DFT results

oxidative addition reaction MoCl4 + Si2H6 → Mo(SiH3)2Cl4 in the gas phase | r2SCAN-D4 on a saddle from the learned potential OrbMol-v2 (remark: not checked against measurements; DFT didn't confirm this saddle) | electronic energy of the transition structure in step 2 of the 2-step singlet mechanism referenced to the isolated reactants: 95.9 kJ mol⁻¹
an isolated pair of neutral Si and Ru atoms, lowest electronic state found, head-on collision, by centre-of-mass energy | scalar-relativistic MP2 (remark: not checked against measurements; far from CCSD(T), as second order isn't enough) | minimum internuclear distance at a collision energy of 1 eV: 1.564 Å | minimum internuclear distance at a collision energy of 3 eV: 1.518 Å | minimum internuclear distance at a collision energy of 10 eV: 1.396 Å
a-Ga-Zn-O (cation ratio Ga:Zn = 1:1), Zn atom (neighbours O at 1.94, 2.02, 2.03 and 2.11 Å; H at 1.89 Å; nearest metal Zn at 2.80 Å; 1.89 Å from the defect) at interstitial H (charge 0; as H on metal; nearest metals Zn at 1.8 Å, Zn at 1.9 Å, Ga at 2.5 Å, Ga at 3.2 Å and Zn at 3.5 Å) | LAK on r2SCAN geometries (remark: a learned potential made the glass; the structure isn't a minimum in HSE06; this form is never the stable one in HSE06) | s-channel spin population in the atom's projector augmented-wave sphere: -0.006 electrons | α minus β p-electron population in the atom's PAW sphere: 0.000 electrons | d-orbital spin population in the atom's PAW sphere: 0.040 electrons
zinc blende indium monophosphide (space group F-43m, no. 216), Sb_In, net charge +1, 1 unpaired e⁻, 1E20 defects/cc, free-carrier scattering omitted | r2SCAN + T-matrix and Boltzmann transport (remark: this method missed its lab check on dopants that give free carriers; the defect's scattering is probably a little low; leaves out scattering by the defect's spin or reorientation) | drop in κ_lat at room temperature: 68 % | increase in thermal resistivity at room temperature: 33 m K/kW